We ran r2SCAN meta-GGA on a one-monolayer-thick SnS nanosheet adopting the SnS structure type (under -1% biaxial strain, relaxed from a polar initial structure) (remark: not checked against measurements) and found that its valence band maximum relative to the vacuum above is -4.958 eV and its conduction band minimum relative to the vacuum above is -3.116 eV.

When a recoiling Si atom in Si in Fd-3m (bonded to 4 Si, 144-atom cell at 0 K, kicked along [0.84 -0.49 -1], 15° from pointing at a bonded neighbour, on a line that passes 0.6 Å from the Si atom 2.3 Å ahead) is calculated with r2SCAN molecular dynamics (remark: not checked against measurements; may be too low, as the damage wasn't relaxed), the threshold displacement energy (for any lasting damage) is 13.7 eV and the threshold displacement energy (for a Frenkel pair, not necessarily of the struck atom) is 13.7 eV.

We ran HSE06 on r2SCAN geometries on an O atom (bonded to 2 Ga and 1 Zn at 1.80 to 1.96 Å) in non-crystalline In–Ga–Zn oxide with [In]:[Ga]:[Zn] = 1:1:2 (pristine, quenched model 5) (remark: such values missed their lab check; a learned potential made the glass) and found that its quadrupole coupling C_Q of ¹⁷O is 6.03 MHz.

We ran PBEsol (partly with r2SCAN force constants) + T-matrix and Boltzmann transport on a W(i) center in diamond (carbon) (neutral defects at 1e20 cm⁻³) (remark: the same calculation in r2SCAN missed its lab check; from a small supercell, whose images affect the defect strongly) and found that its reduction of the lattice thermal conductivity at 300 K is 85 % and its added thermal resistivity at 300 K is 2.5 m K/kW.

When an O atom (bonded to 3 Ga at 1.85 to 1.92 Å) (the higher in coupling of 2 such) in amorphous Ga2O3 (pristine, quenched model 4) is calculated with LAK on r2SCAN geometries (remark: such values missed their lab check; a learned potential made the glass), the quadrupole coupling C_Q of ¹⁷O is 6.07 MHz.

When NH3 attack on a Ge(OH)3-OSiH3 cluster representing oxidized SiGe with Ge–O bond rupture in aqueous medium (3 additional explicit H₂O, etchant at 1 mol L⁻¹, associative reaction path) is calculated with r2SCAN-D4/SMD//B3LYP-D4 (remark: this method missed its lab check), the Gibbs energy barrier at 25 °C (largest rise from the reactants or any minimum reached first) is 47.6 kJ/mol and the log10 of the Eyring rate per bond in s⁻¹ (25 °C, 1 mol/L of etchant) is 4.5.

We ran r2SCAN + Landauer transport on the Σ51 (551)[1-10] symmetric tilt grain boundary in bcc Mo (remark: this method missed its lab check; may not be converged) and found that its specific resistance is 0.712 fΩ m², its mean electron reflection probability is 45.5 % and its Landauer conductance per area is 0.6390 ×10¹⁵ S/m².

We ran r2SCAN meta-GGA on N on S's site next to interstitial H in 2H-MoS2 in P63/mmc (2H polytype, at the measured lattice, charge 0, atom: S with 3 Mo at 2.40 to 2.42 Å, 3.2 Å from the defect) and found that its Bader charge of S (ground state) is -0.64 e and its change in the Bader charge of S (from the perfect crystal) is -0.01 e.

We ran PBE0-D4//rev-vdW-DF2 on solid-state IrF6 (4 formula units per primitive unit cell of the Pnma molecular crystal) (remark: the same calculation in rev-vdW-DF2 missed its lab check on differences between like compounds) and found that its static sublimation energy (no vibrations) is 37.5 kJ/mol, its sublimation enthalpy at 298 K is 32.4 kJ/mol and its D4 dispersion part of the static sublimation energy is 42.9 kJ/mol.

When the gas-phase reaction SbF3 → SbF2 + F is calculated with a collision-limit estimate on r2SCAN-D4//PBE0-D3(BJ) (remark: not checked against measurements), the log10 of an upper bound on the high-pressure rate constant in s⁻¹ (200 °C) is -36.4, the log10 of an upper bound on the high-pressure rate constant in s⁻¹ (300 °C) is -27.0 and the log10 of an upper bound on the high-pressure rate constant in s⁻¹ (400 °C) is -20.4.

When dicarbonyl(methylcyclopentadienyl)(nitrosyl)molybdenum adsorbed on amorphous SiO2 with 4.1 OH per nm² (1.45 nm² cell) is calculated with r2SCAN+rVV10 (remark: not checked against measurements; one patch of a glass that a learned potential made; the slab has a lower form), the molecular adsorption energy (negative if bound) is -1.17 eV.

When a Zn(Al) center in α-aluminium oxide (charge +1, spin 1, about C3 symmetry, nucleus: O with 3 Al at 1.90 to 1.99 Å and 1 Zn at 2.08 Å, with the most spin, mean of 3 alike) is calculated with DD-PBE0 on HSE06 geometries, the isotropic ¹⁷O hyperfine coupling a is -18.6 MHz, the axial ¹⁷O hyperfine coupling b (A∥ = a + 2b) is -32.6 MHz, the quadrupole coupling eQVzz/h of ¹⁷O is -7.37 MHz and the net spin on the atom (in its Voronoi cell) is 0.393 electrons.

When a free pair of neutral chlorine and silver atoms (classical trajectories on the repulsive branch of the lowest potential curve found, at the stated c.m. energy) is calculated with scalar-relativistic Hartree-Fock (remark: not checked against measurements), the momentum-transfer cross section (at 100 eV) is 3.90 Å², the momentum-transfer cross section (at 300 eV) is 2.40 Å², the momentum-transfer cross section (at 1000 eV) is 1.29 Å² and the momentum-transfer cross section (at 3000 eV) is 0.628 Å².

When HfCl4 adsorbed on a full inhibitor layer of pyridine (bound by pyridine → C5H4N* + ½ H2; 4.5 per nm²) on bare (100) face of TiN (cell footprint 1.78 nm²) is calculated with transition-state theory on optB88-vdW//r2SCAN+rVV10 (remark: not checked against measurements; with estimated vibrations), the log10 of the rate constant of molecular desorption in s⁻¹ (150 °C) is 11.6 and the log10 of the rate constant of molecular desorption in s⁻¹ (250 °C) is 12.6.

We ran LAK on r2SCAN geometries on an O atom (bonded to 2 In and 1 Ga at 1.84 to 2.12 Å) in amorphous In-Ga-Zn oxide (In:Ga:Zn = 2:1:1) (defect-free, quenched sample 3) (remark: such values missed their lab check; a learned potential made the glass) and found that its quadrupole coupling C_Q of ¹⁷O is 4.42 MHz.

We ran r2SCAN+rVV10//rev-vdW-DF2 on the surface reaction cyclo[CCCHCHCH]* → CHCHCHCC* on an Al3Ta(110) surface terminated by Al (remark: not checked against measurements) and found that its reaction energy (each species adsorbed separately) is 0.20 eV.